Calculated properties

## clean Ge(001)-2×1, strained by +1.5% in its plane, reaction BH3(g) → BH2* + H* (dissociative adsorption) at the two atoms of one dimer (bare Ge and bare Ge), 2.64 nm² cell
r2SCAN+rVV10 results
remark: other bonds change too
new B-Ge bond length in the product: 1.99 angstrom
new H-Ge bond length in the product: 1.55 angstrom

## clean Ge(001)-2×1, reaction BH3(g) → BH2* + H* (dissociative adsorption; BH2 goes to the Ge atom and H to the Sn atom) at neighbouring atoms of two dimers in one row (bare Ge and bare Sn), 2.56 nm² cell
r2SCAN+rVV10 results
new B-Ge bond length in the product: 1.98 angstrom
new H-Sn bond length in the product: 1.73 angstrom

## otherwise H-terminated Si(001)-(2×1), reaction BH3(g) → BH2* + H* (dissociative adsorption) at the two atoms of one dimer (bare Ge and bare Ge), 2.36 nm² cell
r2SCAN+rVV10 results
new B-Ge bond length in the product: 1.98 angstrom
new H-Ge bond length in the product: 1.54 angstrom